Simulation summary

Within r2SCAN+rVV10, Fe1 In1 Se2 in #12 is found to have a heat of formation of -0.4 eV atom⁻¹.
Within r2SCAN+rVV10, Li6PdPt2 in P6/mmm is found to have a heat of formation of -0.4 eV atom⁻¹.
Within r2SCAN+rVV10, As1 Hf2 Rb1 S3 in #8 is found to have a heat of formation of -1.6 eV atom⁻¹.
Mg1 Rb2 S4 Si1 in #5 was studied in r2SCAN+rVV10, where its heat of formation equals -1.4 eV atom⁻¹.
CuZn2GaS4 in I-4 was studied in DFT (r2SCAN), where its heat of formation equals -0.8 eV atom⁻¹.
Ac4 Au3 Rh3 Y5 in #146 was studied in DFT (r2SCAN), where its heat of formation equals -0.7 eV atom⁻¹.
γ-Sr₂GeSe₄ was studied in DFT (r2SCAN), where its heat of formation equals -1.5 eV atom⁻¹.
C4 Nb4 Sn1 W1 in #187 was studied in DFT (r2SCAN), where its heat of formation equals -0.4 eV atom⁻¹.
Pd1 Sn1 Y1 in #187 was studied in DFT (r2SCAN), where its heat of formation equals -0.9 eV atom⁻¹.
Within DFT (r2SCAN), B12 H12 Sr1 in #159 is found to have a heat of formation of -0.4 eV atom⁻¹.
Ge7 Nb6 Ni16 in #225 was studied in DFT (r2SCAN), where its heat of formation equals -0.4 eV atom⁻¹.
Within DFT-PBEsol, As1 Sn1 Yb1 in #129 is found to have a heat of formation of -0.8 eV atom⁻¹.
Ca1 Cl6 Pb2 in #189 was studied in r2SCAN+rVV10, where its heat of formation equals -1.9 eV atom⁻¹.
O6 Po1 Te2 in #14 was studied in r2SCAN+D4, where its heat of formation equals -1.0 eV atom⁻¹.
Within r2SCAN+rVV10, F5 Pd1 Rb3 in #62 is found to have a heat of formation of -2.5 eV atom⁻¹.
Within DFT (r2SCAN), ordered NaAgBr₁.₅Cl₀.₅ in #123 is found to have a heat of formation of -1.2 eV atom⁻¹.
In the lab, MoS2 (P63/mmc) shows a formation enthalpy of -276.01 kJ/mol, or -0.95355 eV/atom (298 K). Within r2SCAN+rVV10, 1T'''-MoS₂ in #157 is found to have a heat of formation of -0.8 eV atom⁻¹.
Cu4 K3 Se4 in #187 was studied in r2SCAN+rVV10, where its heat of formation equals -0.7 eV atom⁻¹.
Within DFT (r2SCAN), ZrH3 in Fm-3m is found to have a heat of formation of -0.3 eV atom⁻¹.
Within r2SCAN+rVV10, As1 Cs1 Zn1 in #64 is found to have a heat of formation of -0.6 eV atom⁻¹.
Ba2 O6 Pa1 Y1 in #225 was studied in DFT (r2SCAN), where its heat of formation equals -3.6 eV atom⁻¹.
ordered In₀.₅Al₀.₅P in #26 was studied in DFT (r2SCAN), where its heat of formation equals -0.6 eV atom⁻¹.
Within DFT (r2SCAN), RaMnGaN4 in I-4 is found to have a heat of formation of -0.2 eV atom⁻¹.
H2 La2 Si1 in #164 was studied in DFT (r2SCAN), where its heat of formation equals -0.6 eV atom⁻¹.